DFT results

According to DFT-r2SCAN, Zr2WN4 (C2/m) has a formation energy from the elements of -1.28 eV per atom.
At the r²SCAN+rVV10 level, monoclinic Al2MoO6 (P2_1/c, #14) shows a formation energy from the elements of -2.77 eV per atom.